Zr2TiVN4 (P3m1) / DFT (PBEsol) / atomic volume 10.3 Å^3/atom
GaAl4N2As3 (I-4m2) / DFT (PBEsol) / atomic volume 16.8 Å^3/atom